Calculated properties

## Mo((CH3)3CN) adsorbed on Si-terminated Mo3Si(110)
rev-vdW-DF2 results
intra-adsorbate Mo–N bond length: 2.04 Å
intra-adsorbate C–N bond length: 1.49 Å